compound & symmetry & system & method & remark & E$_{surf}$ [J/m^2] \\
\hline
Ni3GaBi2 & R-3m & (0001) surface, another cut, no spin & r2SCAN & - & 0.74 \\
YRhAs & Pnma & (210) surface & r2SCAN & - & 1.11 \\
KSc$_{2}$F$_{7}$ & #65 & (100) surface & r2SCAN & - & 0.38 \\
Ba$_{2}$Pt$_{2}$SiP & #4 & (001) surface & r2SCAN & - & 0.82 \\
Mg$_{2}$Pt & #70 & (011) surface & r2SCAN & - & 1.15 \\
ThTe$_{2}$ & #189 & (10-10) surface & r2SCAN+rVV10 & - & 0.43 \\
La4Pb & I4/m & (121) surface & r2SCAN+rVV10 & - & 0.85 \\
ZrNbGe & #62 & (110) surface & r2SCAN & - & 2.20 \\
CaLa2Ir3Sn3 & Amm2 & (001) surface & PBE & - & 1.04 \\
SrTa4W3As2 & P4/mmm & (001) surface & r2SCAN & - & 0.43 \\
half-Heusler YPdBi & - & (210) surface & r2SCAN+rVV10 & - & 1.35 \\
cubic perovskite SrHfS$_{3}$ & - & (100) surface & r2SCAN & perhaps lowered by a distortion & 0.45 \\
fluorite-type LaH2 & Fm-3m & (331) surface & r2SCAN+rVV10 & - & 1.01 \\
SmRh & #221 & (100) surface & PBE & - & 1.35 \\
ThTc$_{2}$Si$_{2}$ & #139 & (001) surface, another cut of the same face & r2SCAN & - & 1.55 \\
ZrPdGe & #62 & (101) surface & r2SCAN+rVV10 & - & 2.23 \\
CsLaSeS & #156 & (0001) surface & r2SCAN+rVV10 & - & 0.50 \\
CeOs$_{2}$ & #227 & (111) surface, another cut of the same face & PBE & - & 1.95 \\
Nd$_{4}$HfTi$_{3}$O$_{14}$ & #166 & (10-14) surface & r2SCAN & - & 1.24 \\
gamma-Nb$_{4}$N$_{3}$ & #139 & (100) surface & r2SCAN & - & 1.76 \\
Hf2ReAl & Fm-3m & (100) surface & r2SCAN+rVV10 & - & 2.68 \\
Sc$_{2}$BC$_{2}$ & #139 & (110) surface & r2SCAN & - & 1.30 \\
BeInF3 & Pbcm & (130) surface & r2SCAN+rVV10 & perhaps lowered by a distortion & 0.31 \\
Pd$_{8}$P & #62 & (001) surface & r2SCAN & - & 1.48 \\